DFT results

crystal; symmetry; theory; lowest optical phonon at the zone centre (negative if imaginary) [cm⁻¹]; mean lattice thermal conductivity at 300 K [W/(m K)]; mean lattice thermal conductivity at 300 K with a single isotope of each element [W/(m K)]
HgZn2S3; C2, No. 5; r2SCAN meta-GGA; 46.79; 3.324; 3.360